First-principles data

compound	space group	theory	volume [Å^3/atom]
InAl3P3Bi	P3m1, trigonal	r2SCAN+D3(BJ)	24